Simulation summary

the gas-phase reaction Ni(Me-amd)2 → Ni(CH3NC(CH3)NCH2) + HMe-amd, HMe-amd: N,N'-dimethylacetamidine, Me-amd: N,N'-dimethylacetamidinate by RPBE//PBE0-D3(BJ) (remark: not checked against measurements; a ground state's spin is unsure) => reaction enthalpy at 298 K 201.3 kJ/mol
aqueous cleavage of the Si-H bond of Si-H on the dimer of a nine-atom cage cut from Si(100) and capped with H (a cluster model of silicon) by HF, 3 further explicit waters, etchant at 1 mol/L, direct path with no adduct by B3LYP-D4/C-PCM (remark: this method missed its lab check) => Gibbs energy rise at 25 °C (between the two points that set ωB97M-V's barrier) 135.2 kJ/mol
fragmentation of a C6 chain adsorbed on Si-terminated NiSi2(111) into 2 surface-bound CCC species, chain-C6: a chain of bare carbon atoms by rev-vdW-DF2 (remark: a much lower path may exist) => C-C distance in the transition state (breaking bond) 2.27 Å, magnitude of the transition state's imaginary frequency (rigid slab) 303 cm-1, net Bader charge on the adsorbate in the transition state -3.87 e, zero-point correction to the forward barrier -0.12 eV
SiF* on Co/Si-terminated CoSi2(110), 1.21 nm² cell by optB88-vdW//rev-vdW-DF2 (remark: not checked against measurements) => mean formation energy per adsorbate (0.8 per nm², against HF(g), SiH4(g) and H2(g)) -1.84 eV, mean formation energy per adsorbate (2.5 per nm², against HF(g), SiH4(g) and H2(g)) -1.83 eV, mean formation energy per adsorbate (4.9 per nm², against HF(g), SiH4(g) and H2(g)) -1.78 eV, mean formation energy per adsorbate (7.4 per nm², against HF(g), SiH4(g) and H2(g)) -1.78 eV, mean formation energy per adsorbate (9.9 per nm², against HF(g), SiH4(g) and H2(g)) -1.75 eV, mean formation energy per adsorbate (10.7 per nm², against HF(g), SiH4(g) and H2(g)) -1.64 eV
c-CCHCHCHCHCH/Mo(111) by optB88-vdW//rev-vdW-DF2 (remark: the same calculation in rev-vdW-DF2 missed its lab check) => formation energy (against CH4(g) and H2(g)) 5.19 eV
SiO2 (amorphous, low density), one triplet O2 molecule, at one cell's lowest site, centred 3.14 Å from the nearest atom of the undisturbed glass, closest contact O to O 3.15 Å, at rest by r²SCAN+rVV10 (remark: the glass is a bond-switching model; the search can miss sites where the gas takes an electron or reacts) => Bader charge of the molecule -0.01 e, share of the free molecule's spin that stays on it 1, bond length in the molecule 1.225 Å, largest displacement of an atom of the glass 0.01 Å, strain energy of the glass 0.00 eV
gas-phase dissociation Si(nPr)Cl2 → SiCl2 + nPr by PBE0-D3(BJ)//ωB97X-D3(BJ) (remark: not checked against measurements) => bond dissociation energy at 0 K 2.03 eV
amorphous Ga-Zn oxide (Ga:Zn = 1:2), O atom (bonded to 2 Ga and 1 Zn; 3.55 Å from the defect) at an O vacancy (charge +2; the missing O was bonded to 1 Ga and 2 Zn; nearest metals Zn at 2.5 Å, Zn at 2.5 Å, Ga at 2.9 Å, Ga at 3.1 Å and Ga at 3.4 Å) by r²SCAN (remark: such values missed their lab check; a learned potential made the glass; includes a lasting rearrangement of the glass) => quadrupole coupling C_Q of ¹⁷O 5.56 MHz, field-gradient asymmetry η 0.20
amorphous In-Ga-Zn-O (In:Ga:Zn = 5:1:6), Zn atom (bonded to 4 O; 3.62 Å from the defect) at an O vacancy holding two H (charge +2; as one H on metal and a hydroxyl; the missing O was bonded to 1 In, 1 Ga and 1 Zn; nearest metals Zn at 1.7 Å, Ga at 2.0 Å, In at 2.8 Å, Zn at 3.3 Å and Zn at 3.3 Å) by HSE06 on r²SCAN geometries (remark: such values missed their lab check; a learned potential made the glass; the sign means little, as η is near 1) => quadrupole coupling C_Q of ⁶⁷Zn 15.3 MHz
initially bare wurtzite ZnO(10-10) in which 1.5 O per nm² have been substituted by S, reaction O(surface) + 1/2 S2(g) → S(surface) + 1/2 O2(g), 1.34 nm² cell by rev-vdW-DF2//r²SCAN+rVV10 (remark: not checked against measurements) => mean reaction energy (from zero up to this coverage) 0.51 eV
gaseous Sb(OEt)2⁺, singlet, cation of: diethoxoantimony by ωB97X-D3(BJ) => shortest Sb-O distance (center to ligand) 1.861 Å, longest Sb-O distance (center to ligand) 1.881 Å, O-Sb-O angle 96 degrees
SiH2Cl2 adsorbed on TiN(111), with a full layer of NH in the places of the next N, coverage 1.08 per nm², intact by vdW-DF2 (remark: not checked against measurements; an idealized termination) => adsorption energy (negative if bound) -0.34 eV
Cl at an Al site of the [1-10] Σ3 (112) symmetric tilt grain boundary in ordered L1_2 Al3Sc, substituting for Al 0.4 Å from the boundary plane, one solute atom per 1.64 nm² by r²SCAN (remark: not checked against measurements) => segregation energy from a substitutional site in bulk Al3Sc (negative if bound) -1.47 eV
HfSiO4 (amorphous), reaction Hf-O + HCl → Hf-Cl + H-O of one molecule with one Hf-O bond, at one 1.99 Å bond picked for a low transition state, with the attacked Hf bonded to 5 O, and the leaving O to 1 Si and 1 Hf at an angle of 109° to the bond by transition-state theory on r²SCAN+rVV10 (remark: not checked against measurements; a learned potential made the glass; the attacked bond doesn't fully break; no tunnelling or back reaction) => log10 of the prefactor in s⁻¹ (including the zero-point term, 25 °C) 13.4, log10 of the prefactor in s⁻¹ (including the zero-point term, 400 °C) 12.8, log10 of the prefactor in s⁻¹ (including the zero-point term, 900 °C) 12.6
β-trisilicon tetranitride, Os_Si defect, in its lowest form at each charge by r²SCAN (remark: not checked against measurements) => transition level above valence band (+1/0) 1.09 eV, pressure coefficient of the transition level's height above the valence band (+1/0) 0 meV/GPa, pressure coefficient of the transition level's depth below the conduction band (+1/0) 14 meV/GPa
O in place of one Ta atom 3.7 Å below the N-terminated ε-TaN(10-11) surface, O relaxes off the site by BEEF-vdW on rescaled rev-vdW-DF2 geometries (remark: the same calculation in rev-vdW-DF2 missed its lab check on pure metals; metastable, as a structure with a displaced host atom lies over 1 eV lower) => substitution energy (O taken from gaseous H2O minus H2, Ta returned to solid Ta) 3.41 eV
alpha-aluminum(III) oxide, Pd_Al defect, charge +1, atom: Al with 6 O at 1.82 to 2.04 Å, 2.7 Å from the defect by PBEsol ΔSCF on r²SCAN geometries (remark: such values missed their lab check, which had only other elements) => core-level Al 2p binding-energy shift (relative to the perfect crystal) 0.65 eV
amorphous InGaZnO4, O atom (bonded to 3 In and 1 Ga at 1.95 to 2.31 Å), defect-free, quenched sample 1 by LAK on r²SCAN geometries (remark: such values missed their lab check; a learned potential made the glass) => quadrupole coupling C_Q of ¹⁷O 2.24 MHz
beta-gallium sesquioxide, (O_i–H_i) defect complex, charge +1, at a 3-fold site of O, C1 symmetry, local vibrational mode: the highest of 4, mainly a stretch of O-H by r²SCAN => share of the mode's kinetic energy (on the defect's H) 0.94, share of the mode's kinetic energy (on an O 1.01 Å from the defect's H) 0.06
Ru(0001) (clean surface), ordered monolayer of the carboxylic acid C12H24O2 (R-COOH → RCOO* + ½ H2, R = undecyl), 3.97 molecules per nm², 1 per cell by rev-vdW-DF2 (remark: this kind of calculation missed its lab check; such tilts were far too large) => tilt of the tails from the surface normal 47 degrees
Gd/Ta co-substituted Pca2₁ ZrO2 (Gd on 12.5% of cation sites, Ta on 12.5% of cation sites), stress-free, one quasi-random Zr24Gd4Ta4O64 cell, lowest unconstrained path found for polarization reversal in 32 formula units by r²SCAN+rVV10 (remark: the saddle is unconfirmed; 4f levels left out) => volume per cation site (at the transition state) 34.68 Å³, calculated band gap (at the transition state) 4.23 eV
otherwise bare β2(2×4)-reconstructed GaAs(001) surface, reaction H2(g) + CH3* → H* + CH4(g) (exchange with a surface group; the molecule's H atom bonds to the surface group's C atom, and the rest of the molecule stays on the surface) at a surface Ga atom at the trench's edge, a neighbouring As bears H, 2.55 nm² cell by transition-state theory on RPBE//r²SCAN+rVV10 (remark: not checked against measurements) => log10 of the rate of crossing the barrier in s⁻¹ (from the gas at 1 Torr, per free site, 400 °C) -13.9, log10 of the rate of crossing the barrier in s⁻¹ (from the gas at 1 Torr, per free site, 550 °C) -10.6, log10 of the rate of crossing the barrier in s⁻¹ (from the gas at 1 Torr, per free site, 700 °C) -8.4
gas-phase fragmentation of the HfOF2⁻ anion to HfF2⁻ and atomic oxygen by ωB97M-V//ωB97X-D3(BJ) (remark: not checked against measurements) => dissociation energy at 0 K 7.79 eV
NH2⁻ + TiF2 fragmentation channel in DEA to gaseous TiF2(NH2) by PBE0-D3(BJ)//ωB97X-D3(BJ) (remark: not checked against measurements) => thermochemical threshold energy at 0 K 3.48 eV